## NaTaTe2 (P21/m)
r²SCAN+rVV10 results
density ρ: 7.65 g/cc
energy above the convex hull of competing phases: 45 meV per atom
E_coh: 4.25 eV/atom
DOS at the Fermi level: 0.22 per eV per atom

## AsSc3Te2 (C2/m)
r2SCAN meta-GGA results
density ρ: 5.40 g/cc
energy above the convex hull of competing phases: 41 meV per atom
E_coh: 4.69 eV/atom
DOS at the Fermi level: 0.58 per eV per atom

## C3Mo2W2 (P63/mmc)
r2SCAN meta-GGA results
density ρ: 12.51 g/cc
energy above the convex hull of competing phases: 92 meV per atom
E_coh: 7.21 eV/atom
DOS at the Fermi level: 0.29 per eV per atom

## K2O5Si2 (I4/m)
r2SCAN meta-GGA results
density ρ: 2.36 g/cc
energy above the convex hull of competing phases: 29 meV per atom
E_coh: 5.51 eV/atom
measured: K2O5Si2 (orthorhombic): density 2.46 g/cm³

## Cu2Nb4O11 (C2/c)
r2SCAN meta-GGA results
density ρ: 5.32 g/cc
E_coh: 6.24 eV/atom

## AgAuTi6 (Pm-3)
r2SCAN meta-GGA results
density ρ: 7.39 g/cc
energy above the convex hull of competing phases: 31 meV per atom
DOS at the Fermi level: 0.93 per eV per atom

## BaHfSe2S (Pnma)
r²SCAN+rVV10 results
density ρ: 6.37 g/cc
energy above the convex hull of competing phases: 1 meV per atom
E_coh: 5.50 eV/atom

## B36N36Ni (P3m1)
r²SCAN+rVV10 results
density ρ: 2.41 g/cc
energy above the convex hull of competing phases: 36 meV per atom
E_coh: 6.89 eV/atom

## Co6Fe4MnSi (Immm)
r2SCAN meta-GGA results
density ρ: 8.06 g/cc
energy above the convex hull of competing phases: 17 meV per atom
E_coh: 4.87 eV/atom
DOS at the Fermi level: 0.20 per eV per atom

## Cu2KPaSe4 (C2/m)
r2SCAN meta-GGA results
density ρ: 5.73 g/cc
energy above the convex hull of competing phases: -67 meV per atom
E_coh: 4.30 eV/atom

## NaGdOs3Si3 (P4/nmm)
BEEF-vdW results
density ρ: 9.62 g/cc
energy above the convex hull of competing phases: 46 meV per atom
DOS at the Fermi level: 0.33 per eV per atom

## Ti4GaC3Te (R3m)
r2SCAN meta-GGA results
density ρ: 5.82 g/cc
energy above the convex hull of competing phases: 139 meV per atom
E_coh: 5.95 eV/atom
DOS at the Fermi level: 0.27 per eV per atom

## OZn (Pm-3n)
r2SCAN meta-GGA results
density ρ: 4.67 g/cc
energy above the convex hull of competing phases: 102 meV per atom
E_coh: 3.69 eV/atom
measured: OZn (P63mc): cohesive energy 3.8 eV per atom (heat of atomization, solid oxide); OZn (hexagonal, P63mc): density 5.66 g/cm³

## Be2CuPt (P4/mmm)
r2SCAN meta-GGA results
density ρ: 10.83 g/cc
energy above the convex hull of competing phases: 48 meV per atom
E_coh: 4.73 eV/atom
DOS at the Fermi level: 0.29 per eV per atom

## AsGaO6Si (P312)
r2SCAN meta-GGA results
density ρ: 5.55 g/cc
energy above the convex hull of competing phases: 76 meV per atom
E_coh: 5.08 eV/atom

## NiPdGe (P4/nmm)
r2SCAN meta-GGA results
density ρ: 9.75 g/cc
energy above the convex hull of competing phases: -45 meV per atom
E_coh: 4.65 eV/atom
DOS at the Fermi level: 0.15 per eV per atom
measured: density 9.74 g/cm³ (PbFCl type, X-ray density, X-ray diffraction)